Relaxed structures from a DFT study of the aqueous equilibrium [Pt(C2HO4)(H2O)3]⁺ ⇌ [Pt(C2O4)(H2O)2] + H2O + H⁺; ligand, in any protonation state: oxalate

They can include metastable forms and fragments. Learned potentials proposed many of the starting structures.

A dissolved species (2 C, 7 H, 7 O and 1 Pt atoms, charge +1, singlet), relaxed in B3LYP-D4 in a continuum of water:
17
pbc="F F F"
Pt -0.702 -0.666 0.481
O 2.261 2.997 -2.061
C 2.045 2.27 -1.122
O 2.843 2.2 -0.07
C 0.797 1.345 -1.075
O 0.738 0.652 0.003
O 0.008 1.35 -2.019
O -1.737 -0.404 -1.252
O 0.302 -0.866 2.26
O -2.103 -2.028 1.123
H -1.207 0.279 -1.769
H 1.139 -1.356 2.156
H -3.004 -1.827 0.807
H -1.907 -2.932 0.815
H -1.752 -1.219 -1.786
H -0.211 -1.351 2.933
H 2.49 1.554 0.576

A dissolved species (2 C, 7 H, 7 O and 1 Pt atoms, charge +1, singlet), relaxed in B3LYP-D4 in a continuum of water:
17
pbc="F F F"
Pt 0.149 -1.162 0.073
O 0.217 0.788 0.553
C -0.096 1.753 -0.218
O -0.495 1.702 -1.389
C 0.056 3.152 0.435
O 0.433 3.32 1.571
O -0.266 4.149 -0.371
O 0.903 -1.474 1.956
O 0.09 -3.178 -0.333
O -0.527 -0.852 -1.823
H -0.252 -3.708 0.411
H 1.138 -2.406 2.125
H -1.406 -1.252 -1.959
H 0.971 -3.542 -0.54
H -0.637 0.144 -1.902
H 0.265 -1.228 2.652
H -0.543 3.793 -1.242

A dissolved species (2 C, 7 H, 7 O and 1 Pt atoms, charge +1, singlet), relaxed in B3LYP-D4 in a continuum of water:
17
pbc="F F F"
Pt -0.74 -0.934 -0.124
O 1.607 2.926 -1.538
C 1.918 2.467 -0.464
O 2.853 3.001 0.303
C 1.26 1.202 0.148
O 0.359 0.682 -0.589
O 1.653 0.826 1.26
O -1.642 -0.665 -1.947
O 0.2 -1.283 1.649
O -1.923 -2.566 0.289
H -2.562 -0.988 -1.966
H -0.424 -1.246 2.397
H -2.875 -2.355 0.261
H -1.791 -3.296 -0.344
H -1.68 0.271 -2.22
H 0.844 -0.52 1.758
H 2.943 2.478 1.127

A dissolved species (2 C, 7 H, 7 O and 1 Pt atoms, charge +1, singlet), relaxed in B3LYP-D4 in a continuum of water:
17
pbc="F F F"
Pt 0.632 -0.719 0.45
O -0.567 0.777 -0.155
C -1.314 0.769 -1.198
O -1.448 -0.128 -2.031
C -2.119 2.086 -1.367
O -1.932 2.992 -0.422
O -2.862 2.26 -2.303
O 1.06 0.492 2.049
O 0.154 -1.938 -1.107
O 1.888 -2.203 1.119
H -1.294 2.656 0.241
H 1.845 1.049 1.888
H 1.248 -0.007 2.866
H 0.935 -2.134 -1.657
H -0.486 -1.404 -1.671
H 1.512 -2.69 1.877
H 2.749 -1.859 1.421

A dissolved species with 12 outer waters (2 C, 31 H, 19 O and 1 Pt atoms, charge +1, singlet), relaxed in B3LYP-D4 in a continuum of water:
53
pbc="F F F"
Pt -0.416 0.523 -0.656
O -0.083 2.511 -0.693
C -0.855 3.395 -1.179
O -1.961 3.25 -1.718
C -0.286 4.832 -1.062
O 0.786 5.083 -0.556
O -1.073 5.763 -1.565
O 1.313 0.439 0.422
O -0.723 -1.484 -0.609
O -2.21 0.607 -1.637
H -1.002 -1.757 0.306
H 1.995 -0.219 0.054
H -2.888 0.242 -0.972
H 0.054 -2.047 -0.937
H -2.396 1.575 -1.773
H 1.06 0.164 1.355
H -1.883 5.343 -1.926
O 1.196 -2.869 -1.659
H 1.224 -3.782 -1.283
H 0.901 -2.916 -2.605
O -1.771 -0.839 -4.055
H -2.627 -1.196 -4.336
H -1.955 -0.374 -3.212
O -0.406 2.328 3.553
H 0.411 2.891 3.506
H -0.733 2.424 4.46
O 2.484 3.079 0.702
H 2.103 2.187 0.576
H 1.883 3.668 0.204
O 0.268 -2.689 -4.187
H -0.114 -3.497 -4.561
H -0.487 -2.052 -4.124
O 3.025 -1.168 -0.662
H 2.458 -1.867 -1.078
H 3.641 -1.634 -0.077
O -3.71 -0.367 0.262
H -4.342 -1.054 -0.002
H -3.07 -0.818 0.859
O -1.705 -1.638 1.836
H -1.925 -2.386 2.41
H -1.037 -1.092 2.323
O 1.375 -5.121 -0.13
H 0.567 -5.65 -0.048
H 1.352 -4.495 0.632
O 1.857 3.802 3.254
H 2.574 3.519 3.842
H 2.148 3.533 2.343
O 0.34 -0.12 2.81
H 0.908 -0.521 3.485
H 0.064 0.773 3.165
O 1.384 -3.101 1.775
H 1.819 -2.382 1.289
H 0.468 -2.795 1.875
